DFT results

formula; symmetry; system; method; remark; result; observed
ZrTc2; P63/mmc; -; r2SCAN; -; "mass density 9.34 g/cc; energy above the convex hull of competing phases -47 meV/atom; energy of cohesion 6.42 eV/atom; DOS at EF 0.90 per eV per atom"; -
stannite copper magnesium tin sulfide; -; -; HSE06; -; calculated min. direct gap 1.51 eV; band gap 1.6 eV
tetragonal Rb2MnCl5; P4/nmm; -; r2SCAN+U+rVV10; -; enthalpy of formation -1.80 eV/atom; -
hexagonal Eu2OsH6; P63mc; -; r2SCAN; -; "mass density 8.16 g/cc; energy above the convex hull of competing phases 42 meV/atom; energy of cohesion 3.57 eV/atom"; -
Sc3Ti2C5; R-3m; no spin; r2SCAN; -; enthalpy of formation -0.72 eV/atom; -
tetragonal TlAg2PSe4; I-42m; -; HSE06; -; calculated min. direct gap 1.82 eV; -
rhombohedral Sb2SeBr; R-3m; -; HSE06; -; calculated min. direct gap 0.21 eV; -
trigonal Ti2Al3B4; P3m1; -; r2SCAN; -; "mass density 3.58 g/cc; energy above the convex hull of competing phases 104 meV/atom; energy of cohesion 5.63 eV/atom; DOS at EF 0.20 per eV per atom"; -
tetragonal ZnHfN2; I-42d; -; r2SCAN; -; "mass density 8.40 g/cc; energy above the convex hull of competing phases 86 meV/atom; energy of cohesion 5.44 eV/atom"; -
UTa4C2N3; R-3m; -; r2SCAN; the magnetic order is undecided; "maximum on-site magnetic moment 1.73 μB; μ_0M_s 0.00 T; absolute DOS spin polarization at EF 0.0 %; energy by which FM order is favored over the best competing order -1 meV per magnetic atom"; -
tetragonal cesium pentafluoroaluminate; P4/mmm; -; PBE0; -; calculated VBM–CBM gap 8.41 eV; -
Ba2N; R-3m; -; vdW-DF3-opt2; -; "mass density 4.76 g/cc; energy above the convex hull of competing phases -81 meV/atom; DOS at EF 0.76 per eV per atom"; -
orthorhombic BaFe2OS2; Pmmn; -; r2SCAN linear response, Monte Carlo; -; Néel temperature from linear-response theory 341 K; -
Cs2NiGaO4; I-4; -; r2SCAN+U; -; "maximum on-site magnetic moment 1.94 μB; μ_0M_s 0.00 T; energy by which FM order is favored over the best competing order -6 meV per magnetic atom"; -
monoclinic zinc thioaluminate; Pc; -; r2SCAN+rVV10; -; enthalpy of formation -1.19 eV/atom; -
triclinic Pt2COCl4; P-1; -; r2SCAN+D4; -; "mass density 5.12 g/cc; energy above the convex hull of competing phases 55 meV/atom"; -
tetragonal gadolinium oxyfluoride; I4/m; gap: HSE06, wavelength: 589, thickness: 500; r2SCAN with independent particles and HSE06's gap, where absorption reaches 1 per μm; -; threshold energy hν for an absorption coefficient of 1 per micron 6.33 eV; -
monoclinic LiMgAuC4; C2; -; DD-r2SCANH with spin-orbit coupling; -; excess of the smallest direct bandgap over the fundamental bandgap at the DD-r2SCANH level 0.62 eV; -
cubic Laves phase ScNi2; -; -; PBE; -; "elastic shear modulus 62 GPa; elastic modulus 163 GPa"; -
tetragonal germanium disulfide; P42/nmc; -; r2SCAN+D4; -; calculated VBM–CBM gap 1.54 eV; GeS2 (phase not stated): band gap 3.4 eV
tetragonal LiBeP; P4/nmm; -; r2SCAN; -; magnetization M 0.00 μ_B/atom; -
orthorhombic LiLaAl; Imma; -; r2SCAN; -; calculated VBM–CBM gap 0.00 eV; -
tetragonal CsAgH2; I-42d; -; HSE06; -; calculated VBM–CBM gap 3.50 eV; -
β-manganese tetraborate; -; -; r2SCAN; -; enthalpy of formation -2.48 eV/atom; -
cubic Mn3CrO6; Ia-3; -; r2SCAN; -; "maximum on-site magnetic moment 3.28 μB; μ_0M_s 0.00 T; energy by which FM order is favored over the best competing order -15 meV per magnetic atom"; -
orthorhombic CrSbO3; Pnma; -; r2SCAN+U; -; "maximum on-site magnetic moment 2.45 μB; μ_0M_s 0.00 T; energy by which FM order is favored over the best competing order -4 meV per magnetic atom"; -
monoclinic Ac4Cu3IrO12; C2/m; -; r2SCAN; -; enthalpy of formation -2.27 eV/atom; -
orthorhombic magnesium ferrite; Imma; -; r2SCAN+rVV10; -; enthalpy of formation -2.12 eV/atom; MgFe2O4 (magnesioferrite, Fd-3m): formation enthalpy -1427 kJ/mol (298.15 K)
tetragonal LiZr2Si2; P4/mbm; -; PBE; -; magnetization M 0.00 μ_B/atom; -
Co2Nb4O13; C2/m; no spin; r2SCAN+U; -; volume per atom 12.5 Å3/atom; -
hexagonal La2Ac3Sb3As; P63/mcm; -; r2SCAN; -; "maximum on-site magnetic moment 0.49 μB; μ_0M_s 0.10 T; absolute DOS spin polarization at EF 16 %; energy by which FM order is favored over the best competing order 24 meV per magnetic atom"; -
FeNiGe; P63/mmc; -; r2SCAN; -; calculated VBM–CBM gap 0.00 eV; -